DFT results

Q: What does r²SCAN+U give for MgFe4(PO4)4 (P-1)?
A: The mean Mg Bader volume is 5.0 Å3, the mean Fe Bader volume is 9.0 Å3, the mean P Bader volume is 2.8 Å3 and the mean O Bader volume is 14.5 Å3.

Q: What does r2SCAN meta-GGA give for MgPt2Al9 (I41/amd)?
A: The real part of the dielectric function at 633 nm is -13 and the imaginary permittivity ε″ at 633 nm is 33.

Task: estimate the r2SCAN meta-GGA result for Ni2RuRh (Cm).
Answer: formation enthalpy 0.09 eV atom⁻¹

Q: What does r2SCAN meta-GGA give for YMg2P2 (P-3m1)?
A: The interband ε_2 at 3 eV is 8.9 and the interband ε_2 at 5 eV is 12.